{"formula": "orthorhombic intermetallic MoPt3", "sg": "Pmmn, #59", "xc": "GGA-PBEsol", "D(E) averaged from about 0.2 eV below to about 0.2 eV above EF [states/eV per atom]": 0.713, "polycrystalline shear modulus in the Voigt-Reuss-Hill approximation [GPa]": 111.7, "Young's modulus (Voigt–Reuss–Hill average) [GPa]": 298.4, "Hill-averaged Poisson ratio": 0.335, "vL (polycrystal) [km/s]": 4.882, "polycrystalline transverse sound velocity [km/s]": 2.430}
{"formula": "Y6CoBiSb", "sg": "P-6", "case": "+2% biaxial strain in the (10-10) plane", "xc": "optB88-vdW", "remark": "doubtful: the average over energy may be far from the value at the Fermi level itself, and can even change the other way", "D(E) averaged from about 0.2 eV below to about 0.2 eV above EF [states/eV per atom]": 1.291}
{"formula": "MgZnGaAl2", "sg": "I4mm", "xc": "HSEsol", "D(E) averaged from about 0.2 eV below to about 0.2 eV above EF [states/eV per atom]": 0.202}
{"formula": "cubic intermetallic MnIr3", "sg": "Pm-3m, #221", "xc": "OFR2", "D(E) averaged from about 0.2 eV below to about 0.2 eV above EF [states/eV per atom]": 0.958, "mean Fermi velocity ⟨vF⟩ [10⁵ m/s]": 4.137, "spin polarization P close to the Fermi level [%]": 55.94, "largest on-site spin moment [Bohr magnetons]": 2.667}
{"formula": "tetragonal titanium vanadium silicide (Ti2VSi2)", "sg": "P4/mbm, #127", "case": "cell parameters taken from Hf2VSi2", "xc": "GGA-PBEsol", "D(E) averaged from about 0.2 eV below to about 0.2 eV above EF [states/eV per atom]": 0.632}
{"formula": "rhombohedral intermetallic Ru3Ir2Cu2", "sg": "R-3m, #166", "xc": "r²SCAN+rVV10", "D(E) averaged from about 0.2 eV below to about 0.2 eV above EF [states/eV per atom]": 0.827}
{"formula": "monoclinic palladium niobium sulfide (PdNb2S6)", "sg": "C2/m, #12", "xc": "r²SCAN", "D(E) averaged from about 0.2 eV below to about 0.2 eV above EF [states/eV per atom]": 0.139}
{"formula": "Ba2RhPdSn4", "sg": "Amm2", "case": "at 6 GPa", "xc": "BEEF-vdW", "D(E) averaged from about 0.2 eV below to about 0.2 eV above EF [states/eV per atom]": 0.441}